First-principles data

strontium aluminate (SrAl$_2$O$_4$) (No. 14), (10$\bar{1}$) face by DFT-r2SCAN (remark: perhaps lowered by a distortion) → surface energy 1.45 J/m²
Ca$_7$Mg$_4$O$_{12}$V (No. 156), (10$\bar{1}$2) face by DFT-r2SCAN (remark: may be polar) → surface energy 1.40 J/m²
CNGS (CNGS), (20$\bar{2}$1) face by DFT-r2SCAN → surface energy 1.20 J/m²
orthorhombic iridium monosilicide, (111) face by r²SCAN+rVV10 → surface energy 2.39 J/m²
Ga$_{16}$O$_{32}$RhSn$_7$ (No. 8), (010) face by DFT-r2SCAN → surface energy 0.77 J/m²
MgMoO$_{12}$P$_3$Ti (No. 161), (01$\bar{1}$2) face by r²SCAN+U → surface energy 0.78 J/m²
Heusler InNi$_2$Zr, (110) face, spin-unpolarized by DFT-r2SCAN → surface energy 1.62 J/m²
LaOS (No. 64), (310) face by DFT-r2SCAN → surface energy 0.81 J/m²
scandium monocarbide (ScC) (No. 62), (001) face by DFT-PBEsol → surface energy 1.99 J/m²
Al$_4$Ir$_3$Mn (No. 47), (111) face by DFT-r2SCAN → surface energy 1.86 J/m²
niobium diarsenide (NbAs$_2$) (No. 12), (10$\bar{1}$) face by DFT-r2SCAN → surface energy 1.06 J/m²
Hg$_7$In$_{32}$MoSe$_{24}$ (No. 1), (10$\bar{1}$) face by r²SCAN+rVV10 → surface energy 0.42 J/m²
FeTe$_2$V (No. 14), (100) face by r²SCAN+rVV10 → surface energy 0.18 J/m²
MnNi$_2$Te$_3$ (No. 11), (10$\bar{1}$) face by r²SCAN+rVV10 → surface energy 0.22 J/m²
Lu8Y7ScO24 (P-3m1), (10-10) surface by DFT-r2SCAN → surface energy 1.17 J/m²
Ti4Mo2Si5 (Ibam), (001) surface by DFT-r2SCAN → surface energy 2.07 J/m²
MgZr$_8$ (No. 63), (131) face by DFT-PBEsol → surface energy 1.83 J/m²
Cl$_6$Mg (No. 12), (201) face by r²SCAN+rVV10 → surface energy 0.22 J/m²
Ti3Rh5 (Pbam), (041) surface by DFT-r2SCAN → surface energy 2.27 J/m²
CaMoO3 (Pnma), (010) surface by DFT-PBEsol → surface energy 1.26 J/m²
B$_4$TaTh (No. 65), (130) face by r²SCAN+rVV10 → surface energy 2.73 J/m²
Y4Ti3SnO14 (R-3m), (10-11) surface by DFT-r2SCAN (remark: may be polar) → surface energy 1.55 J/m²
F$_{56}$I$_7$NbXe$_8$ (No. 79), (112) face by r²SCAN+rVV10 → surface energy 0.17 J/m²
Bi2TeS5 (Pmmn), (101) surface by r²SCAN+rVV10 → surface energy 0.27 J/m²
CoRhY$_3$ (No. 11), (001) face by DFT-r2SCAN → surface energy 1.09 J/m²
MgPd2Sb (Fm-3m), (110) surface by r²SCAN+rVV10 → surface energy 1.01 J/m²
C$_3$HfNbTi (No. 44), (103) face by DFT-r2SCAN → surface energy 1.63 J/m²
Bi$_3$LaTe$_6$ (No. 160), (0001) face by DFT-r2SCAN → surface energy 0.05 J/m²
GeNiSi (No. 216), (100) face, spin-unpolarized by RPBE → surface energy 0.89 J/m²
VCoSi (Pnma), (112) surface by DFT-r2SCAN → surface energy 2.51 J/m²
Au$_2$Sr$_3$Zn$_3$ (No. 63), (041) face by DFT-r2SCAN → surface energy 0.61 J/m²
Cd$_2$CuInS$_4$ (No. 82), (103) face by r²SCAN+rVV10 → surface energy 0.72 J/m²